Compound; Space group; System; Theory; Formation energy [eV]
hexagonal tantalum niobium vanadium nitride (Ta2NbV3N6); P-6, hexagonal; neutral N vacancy, 36-atom cell, chemical potentials of the pure elements; DFT-r2SCAN; 3.60